Simulation summary

Q: What does r²SCAN+rVV10 give for NiGeS2 (P4/nmm)?
A: The average DOS within approximately ±0.2 eV of the Fermi level is 0.172 states/eV per atom.

Q: What does DFT (r2SCAN) give for SrLa2HfO6 (R-3)?
A: The bulk modulus B is 103 GPa.

Q: What does HISS give for Rh2Pt7 (Fmmm)?
A: The mean atomic volume is 14.7 Å3/atom.

Task: estimate the PET-OMAD-S (machine-learned potential) result for Al3B3Sb4As2 (P3m1).
Answer: bulk modulus B 72 GPa

Task: estimate the DFT (r2SCAN) result for HfTaO4 (P-421m).
Answer: mass density 9.661 g cm⁻³, avg. NN distance rNN 2.036 Å, lattice parameter a 4.845 Å, unit-cell edge length c 6.202 Å and mean Ta-site bond distance (CN = 6) 2.037 Å

Q: What does B3LYP give for Cd2Mg6S5Te3 (P3m1) (under biaxial strain of +1% in the (0001) plane, other dimensions fixed)?
A: The calculated lowest direct bandgap is 1.759 eV.

Task: estimate the DFT (r2SCAN) result for VRh8 (I4/mmm) (at 6 GPa).
Answer: calculated electronic band gap 0.00 eV

Q: What does hybrid DFT (HSE06) give for ScPtCo2 (P4/mmm)?
A: The single-crystal elastic constant C13 is 73.43 GPa, the single-crystal elastic constant C33 is 196.4 GPa, the single-crystal elastic constant C44 is 68.72 GPa, the maximum site-projected spin moment is 1.831 μ_B and the polycrystalline Poisson's ratio ν (Hill average) is 0.303.